DFT results

Q: What does transition-state theory on optB88-vdW//r²SCAN+rVV10 (no better than guessing on published processes) give for the initial uptake of tricarbonyl(trimethylenemethane)ruthenium after the inhibitor acetylacetone (enol) (100 Pa; a layer with a one-molecule gap in each cell wherever it stays) on amorphous Si3N4 with 4.3 NH2 and 4.3 NH per nm² versus amorphous SiO2 with 4.1 OH per nm² (precursor at 10 Pa) (remark: r2SCAN+rVV10 missed its lab check on sticking probabilities; first steps on ideal surfaces, not a film's selectivity; one patch of a glass that a learned potential made; the limits are for a further step that takes 1 s or no time; the reference surface relaxed to a lower form; the slab has a lower form; this approach missed its lab check on selectivity)?
A: The lower bound of log10 of the Si3N4-to-SiO2 uptake-rate ratio at 250 °C is -9.4, the lower bound of log10 of the Si3N4-to-SiO2 uptake-rate ratio at 350 °C is -7.6, the upper estimate of the log10 relative uptake rate, Si3N4 versus SiO2, at 250 °C is -7.2 and the upper estimate of the log10 relative uptake rate, Si3N4 versus SiO2, at 350 °C is -3.7.